First-principles data

4H-SiC [P63mc], interstitial Ru, 4H polytype, charge -1, spin 1/2, about C1 symmetry, nucleus: Ru with 4 C at 2.00 to 2.17 Å and 6 Si at 2.16 to 2.48 Å, part of the defect and with the most spin; r2SCAN on HSE06 geometries (remark: not checked against measurements); ¹⁰¹Ru nuclear quadrupole coupling constant e²qQ/h: 96.1 MHz